Calculated properties

PBEsol run on perovskite KTaO₃ with 2 Ta replaced by Nb in a supercell of 8 formula units, one quasi-random cell, stress-free, space group Cm, pseudocubic axes a ≤ b ≤ c (remark: not checked against measurements; functionals disagree on how polar it is; includes local shifts around the defects) finished: mean Ta polar displacement along the a axis = 0.027 Å, avg. Ta polar shift ∥ b = 0.027 Å, c component of the average Ta polar displacement = 0.028 Å